First-principles data

Crystal	Space group	System	Theory	Remark	Result
monoclinic ZrO2	P21/c	C on O's site, charge +3, at a 3-fold site of O, C1 symmetry, local vibrational mode: the highest of 2	RPBE at r2SCAN's lattice	its lab check passed, but had no case like this	harmonic vibrational frequency 1011 1/cm
Q³ α-cristobalite SiO2(101) surface (4.9 SiOH nm⁻²)	-	band of the torsion of NH2 bonded to Hf (mixed with the motion of the slab's own bonds; one mode per cell) at the reacting site after the step O-HfCl3* + NH3 → O-HfCl2(NH2)* + HCl (earlier: HfCl4 binds at O-H and loses Cl as HCl), cell area 1.6 nm²	rev-vdW-DF2	such values missed their lab check in r2SCAN+rVV10; the product may have lower forms; less sure, as it couples to atoms that were held	harmonic frequency 416 1/cm
monoclinic Ga2O3	-	H–N defect pair (H_{i}–N_{O}), charge 0, at a 3-fold site of O, Cs symmetry, local vibrational mode: the 2nd highest of 3, a bend or wag of H across its bond to N	HSE06 at r2SCAN's lattice	-	harmonic vibrational frequency 1226 1/cm
gaseous SnHCl2⁻	-	singlet, anion of: dichlorohydridotin	ωB97X-D3(BJ)	-	harmonic normal-mode frequency no. 1 of 6 counted from the lowest 102 1/cm; harmonic normal-mode frequency no. 2 of 6 counted from the lowest 272 1/cm; harmonic normal-mode frequency no. 3 of 6 counted from the lowest 291 1/cm; harmonic normal-mode frequency no. 4 of 6 counted from the lowest 568 1/cm; harmonic normal-mode frequency no. 5 of 6 counted from the lowest 572 1/cm; harmonic normal-mode frequency no. 6 of 6 counted from the lowest 1645 1/cm
wurtzite GaN	P63mc	Sc on Ga's site next to interstitial H, charge -1, Cs symmetry, local vibrational mode: the 2nd highest of 4	RPBE at r2SCAN's lattice	-	harmonic vibrational frequency 1336 1/cm
β-Si3N4(0001) with NH2 and NH coverages of 6.0 and 6.0 nm⁻²	-	band of the scissor of NH2 bonded to Si (2 modes per cell) at the reacting site before the step N-H* + SiMe2(NMe2)2 → N-SiMe2(NMe2)* + HNMe2, cell area 1.5 nm²	r2SCAN+rVV10	such values missed their lab check in r2SCAN+rVV10	harmonic vibrational frequency (intensity-weighted average) 1529 1/cm; harmonic freq. (deuterated, H → D) 1147 1/cm
4H-SiC	P63mc	P on C's site next to interstitial H, 4H polytype, charge 0, Cs symmetry, local vibrational mode: the 2nd highest of 3	r²SCAN	-	harmonic vibrational frequency 1456 1/cm; harmonic LVM frequency ω after D-for-H substitution at the defect 1072 1/cm
c-Si	-	Cl–C defect pair (Cl_{i}–C_{Si}), charge -1, Cs but nearly C3v symmetry, local vibrational mode: the highest of 3	PBEsol at r2SCAN's lattice	-	vibrational wavenumber in the harmonic approximation using a cell with 64 sites and a single k point 707 1/cm
gaseous CoH2Cl	-	name: chlorodihydridocobalt	ωB97X-D3(BJ)	a ground state's spin is unsure; a species has a lower, rearranged form	harmonic normal-mode frequency no. 1 of 6 counted from the lowest 439 1/cm; harmonic normal-mode frequency no. 2 of 6 counted from the lowest 517 1/cm; harmonic normal-mode frequency no. 3 of 6 counted from the lowest 533 1/cm; harmonic normal-mode frequency no. 4 of 6 counted from the lowest 656 1/cm; harmonic normal-mode frequency no. 5 of 6 counted from the lowest 2196 1/cm; harmonic normal-mode frequency no. 6 of 6 counted from the lowest 2230 1/cm
Si2N2O	Cmc21	H–O defect pair (H_{i}–O_{N}), charge 0, C1 symmetry, local vibrational mode: the highest of 2, mainly a stretch of Si-H	HSE06 at r2SCAN's lattice	-	harmonic vibrational frequency 2372 1/cm
zinc-blende InP	F-43m	C on P's site next to S on P's site, charge 0, Cs symmetry, local vibrational mode: the highest of 3, mainly a stretch of In-C	HSE06 at r2SCAN's lattice	-	vibrational wavenumber in the harmonic approximation using a cell with 64 sites and a single k point 561 1/cm
Ge(110) covered with hydrogen except at the reacting site	-	band of the bend of GeH bonded to three Ge (2 modes per cell) at the reacting site before the step GeH4(g) → GeH3* + H* (at two bonded surface atoms (bare Ge and bare Ge)), cell area 1.4 nm²	GGA-PBEsol	-	harmonic vibrational frequency (intensity-weighted average) 545 1/cm
gaseous AlHI2⁺	-	doublet, cation of: hydridodiiodoaluminium	ωB97X-D3(BJ)	-	harmonic normal-mode frequency no. 1 of 6 counted from the lowest 110 1/cm; harmonic normal-mode frequency no. 2 of 6 counted from the lowest 304 1/cm; harmonic normal-mode frequency no. 3 of 6 counted from the lowest 389 1/cm; harmonic normal-mode frequency no. 4 of 6 counted from the lowest 404 1/cm; harmonic normal-mode frequency no. 5 of 6 counted from the lowest 470 1/cm; harmonic normal-mode frequency no. 6 of 6 counted from the lowest 2100 1/cm
pristine Ru(0001) slab	-	band of the O-C stretch of CH3 bonded to O (mixed with the skeletal bend at Ru bonded to O and 9 Ru; one mode per cell) at the reacting site before the step OMe* + H* → MeOH (earlier: MeOH dissociates at a bond to H), cell area 1.0 nm²	r2SCAN+rVV10	such values missed their lab check in r2SCAN+rVV10	harmonic frequency 1012 1/cm; harmonic freq. (deuterated, H → D) 996 1/cm
B4 ZnO	-	N–Al defect pair (NO–AlZn), charge 0, Cs symmetry, local vibrational mode: the 7th highest of 9, in a phonon gap	r²SCAN	its lab check passed, but had no case like this	harmonic vibrational frequency 338 1/cm; harmonic vibrational frequency with the defect's ¹⁴N replaced by ¹⁵N 337 1/cm
bixbyite In2O3	Ia-3	C on O's site next to N on O's site, charge +3, C1 symmetry, local vibrational mode: the 2nd highest of 7	HSE06 at r2SCAN's lattice	its lab check passed, but had no case like this	harmonic vibrational frequency 1270 1/cm
gaseous ICl3⁻	-	doublet, anion of: iodine trichloride	ωB97X-D3(BJ)	-	harmonic normal-mode frequency no. 1 of 6 counted from the lowest 65 1/cm; harmonic normal-mode frequency no. 2 of 6 counted from the lowest 99 1/cm; harmonic normal-mode frequency no. 3 of 6 counted from the lowest 118 1/cm; harmonic normal-mode frequency no. 4 of 6 counted from the lowest 212 1/cm; harmonic normal-mode frequency no. 5 of 6 counted from the lowest 265 1/cm; harmonic normal-mode frequency no. 6 of 6 counted from the lowest 285 1/cm
gaseous BrCN	-	name: cyanogen bromide	ωB97X-D3(BJ)	-	harmonic normal-mode frequency no. 1 of 4 counted from the lowest 377 1/cm; harmonic normal-mode frequency no. 2 of 4 counted from the lowest 377 1/cm; harmonic normal-mode frequency no. 3 of 4 counted from the lowest 610 1/cm; harmonic normal-mode frequency no. 4 of 4 counted from the lowest 2360 1/cm
InGaZnO4 (amorphous, surface OH: 6.9 nm⁻²)	-	band of the O-H stretch of OH bonded to two Zn (the higher in wavenumber of 2 such; one mode per cell), cell area 1.2 nm²	rev-vdW-DF2	such values missed their lab check in r2SCAN+rVV10; one small patch, and a learned potential made the glass	harmonic frequency 3678 1/cm
α-Al2O3	R-3c	H–Ca defect pair (H_{i}–Ca_{Al}), charge +1, C1 symmetry, local vibrational mode: the 2nd highest of 3, a bend or wag of H across its bond to O	PBEsol at r2SCAN's lattice	-	harmonic vibrational frequency 1386 1/cm
zinc-blende SiGe	F-43m	Sn on Ge's site next to interstitial H, an ordered alloy, charge -1, C3v symmetry, local vibrational mode: the 2nd highest of 4, a bend or wag of H across its bond to Si, 2-fold degenerate	r²SCAN	the cell may be too small	harmonic vibrational frequency 793 1/cm; vibrational wavenumber in the harmonic approximation using a cell with 64 sites and a single k point 837 1/cm; harmonic LVM frequency ω after D-for-H substitution at the defect 568 1/cm
gaseous RuH2Cl⁻	-	triplet, anion of: chlorodihydridoruthenium	ωB97X-D3(BJ)	-	harmonic normal-mode frequency no. 1 of 6 counted from the lowest 158 1/cm; harmonic normal-mode frequency no. 2 of 6 counted from the lowest 272 1/cm; harmonic normal-mode frequency no. 3 of 6 counted from the lowest 280 1/cm; harmonic normal-mode frequency no. 4 of 6 counted from the lowest 707 1/cm; harmonic normal-mode frequency no. 5 of 6 counted from the lowest 1894 1/cm; harmonic normal-mode frequency no. 6 of 6 counted from the lowest 2015 1/cm
gaseous GeBrI	-	name: bromoiodogermylene	ωB97X-D3(BJ)	-	harmonic normal-mode frequency no. 1 of 3 counted from the lowest 93 1/cm; harmonic normal-mode frequency no. 2 of 3 counted from the lowest 258 1/cm; harmonic normal-mode frequency no. 3 of 3 counted from the lowest 301 1/cm
hydroxylated m-HfO2(-111) surface (OH coverage: 2.3 nm⁻² terminal, 2.3 nm⁻² bridging)	-	band of the bend of CH bonded to two C (the 6th highest in wavenumber of 9 such; 3 modes per cell) at the reacting site after the step OH* + aniline → NHPh* + H2O, cell area 1.3 nm²	rev-vdW-DF2	such values missed their lab check in r2SCAN+rVV10; the product may have lower forms	harmonic vibrational frequency (intensity-weighted average) 974 1/cm
gaseous SbOF	-	name: fluorooxoantimony	ωB97X-D3(BJ)	-	harmonic normal-mode frequency no. 1 of 3 counted from the lowest 249 1/cm; harmonic normal-mode frequency no. 2 of 3 counted from the lowest 618 1/cm; harmonic normal-mode frequency no. 3 of 3 counted from the lowest 946 1/cm
ordered Hf0.5Zr0.5O2	Pc	interstitial H atom (H_{i}), polar orthorhombic phase, Hf and Zr in alternate (001) planes, charge -1, C1 symmetry, local vibrational mode: the 2nd highest of 3	HSE06 at r2SCAN's lattice	-	vibrational wavenumber in the harmonic approximation using a cell with 96 sites and a single k point 1319 1/cm